Co₂BaSi₂ (I4/mmm); HSE; bulk modulus: 78 GPa
Hf4RhZn (P4/mmm); MACE-MPA-0 (machine-learned potential); bulk modulus: 141 GPa
Al₂Pd₄Mg₃ (P3̄m1); PET-MAD-S 1.6 (machine-learned potential); bulk modulus: 107 GPa
CdGaAsO (R3m); MACE-MPA-0 (machine-learned potential); bulk modulus: 70 GPa
ordered In₀.₄Ga₀.₆P₀.₈Sb₀.₂ (R3m); GGA-PBEsol; bulk modulus: 67 GPa
Ga₃PdSr₂ (Pmm2); PET-OMAD-S (machine-learned potential); bulk modulus: 46 GPa
CuMgBa (P4/nmm); HISS; bulk modulus: 12 GPa
Al₂Ru₅Ta₂Ti (P4/mmm); GGA-PBEsol; bulk modulus: 239 GPa
MgHfIrIn (F-43m); HSE; bulk modulus: 135 GPa
magnesium boron nitride (P4/mmm); rVV10; bulk modulus: 117 GPa
CdAgCl₃ (C2/m); PET-OMAD-S (machine-learned potential); bulk modulus: 25 GPa
Pd₃IrSc₄ (P4/mmm); MACE-MPA-0 (machine-learned potential); bulk modulus: 114 GPa
HfWO₄ (Imm2); GGA-PBEsol; bulk modulus: 135 GPa
In₂Pd (Fm3̄m); GGA-PBEsol; bulk modulus: 91 GPa
LiZnSb (F-43m); GGA-PBEsol; bulk modulus: 47 GPa
MgRh (R3̄m); GGA-PBEsol; bulk modulus: 129 GPa
SnZn₂BaGe (Imm2); PET-MAD-S 1.6 (machine-learned potential) (remark: doubtful: the cell is unstable against strain in DFT); bulk modulus: 48 GPa
Ga₆PNSb₄ (C222); GGA-PBEsol; bulk modulus: 65 GPa
InTiY₂N (P4/mmm); SevenNet-0 (machine-learned potential); bulk modulus: 101 GPa
IrAgS₂ (R3̄m); GGA-PBEsol; bulk modulus: 114 GPa
Zn₃NbMg₂ (P4/mmm); GGA-PBEsol; bulk modulus: 82 GPa
Pb₂Fe (Fmmm); GGA-PBEsol; bulk modulus: 68 GPa
RhPtNi2Ge2 (P4mm); PET-OMat-S (machine-learned potential); bulk modulus: 187 GPa
HfZrSe2Te2 (P-3m1); rVV10; bulk modulus: 31 GPa